Computed values

SeBr3 (Cm), at 1 GPa | HSE06+D3 | theoretical minimum vertical band gap: 2.318 eV
ordered Cs$_{0.5}$Na$_{0.5}$Br (P4/nmm, #129), +1.5% biaxial strain in the (001) plane, other dimensions held | rev-vdW-DF2 | theoretical minimum vertical band gap: 3.841 eV